DFT results

compound	system	theory	remark	A$_{iso}$(⁷⁵As) [MHz]	⁷⁵As anisotropic hyperfine constant b (A∥ = a + 2b) [MHz]
gallium(III) arsenide	Ti at an interstitial site, charge +1, spin 3/2, about Td symmetry, nucleus: As with 4 Ga at 2.45 to 2.46 Å, 6.34 Å from the atom with the most spin, mean of 24 alike	PBEsol on HSE06 geometries	the isotropic part lacks core polarization; in a test radical the isotropic part was over 25% off the all-electron value	3.97	0.27